{"formula": "PdNi3", "sg": "I4/mmm", "xc": "PET-OMat-S (machine-learned potential)", "lowest optical phonon at the zone centre (negative if imaginary) [cm⁻¹]": 115.2}
{"formula": "Sb2Se5", "sg": "C2/m", "case": "on the lattice of As2Se5", "xc": "HSE06+D3(BJ)", "computed band gap [eV]": 0.0}
{"formula": "TiS3", "sg": "P21/m", "xc": "r2SCAN+D3(BJ)", "mean electron mass [electron masses]": 0.87}
{"formula": "rhombohedral Na2LiCu3C6", "sg": "R32", "xc": "DFT-HSE06", "computed band gap [eV]": 2.8}